Computed values

Task: estimate the PBE result for the yttrium platinum bismuth antimonide Y₂Pt₂BiSb (R3m).
Answer: computed ε(lowest unoccupied) − ε(highest occupied) 0.000 eV

Task: estimate the PBEsol result for the (100) surface of TiRuO4 (Cmmm) (12.9 Å film).
Answer: surface energy per unit area 1.06 J m⁻²

Task: estimate the PET-OMAD-S (machine-learned potential) result for In2 P1 Sb1 (R3m) (remark: without LO-TO splitting).
Answer: highest optical phonon frequency at Γ 292 1/cm

Task: estimate the LDA result for the (11-20) surface of In5PAs2Sb2 (R3m) (4.5 Å film).
Answer: ionization energy 5.20 eV

Q: What does r2SCAN give for BaSrCeSnO6 (Pmmm)?
A: The V/N is 15.5 Å3/atom.

Task: estimate the mBJ result for a neutral vacant Si site (site 5 of 9) in Ge1 Si9 (Cm) (30-atom cell).
Answer: computed largest energy gap near the Fermi level 0.463 eV and computed ε(lowest unoccupied) − ε(highest occupied) 0.000 eV

Task: estimate the r2SCAN result for rock-salt aluminium arsenide(001) (Fm3̄m) (7.9 Å film).
Answer: density of electronic states g(E) within roughly 0.2 eV on either side of the Fermi level 0.495 states/eV per atom

Q: What does PET-OMat-S (machine-learned potential) give for Ag4 Bi4 S1 Se7 (R3m)?
A: The V/N is 24.9 Å3/atom.